Computed values

optB88-vdW predicts that ZnNiAs in F-43m, no. 216 has a density of states within about 0.2 eV of the Fermi level of 0.426 states/eV per atom, a mean Fermi velocity of 6.821 10⁵ m/s, a shear modulus (Hill average) of 34.20 GPa, a Young's modulus (Hill average) of 92.81 GPa, an elastic constant C11 of 148.9 GPa and an elastic constant C12 of 87.83 GPa.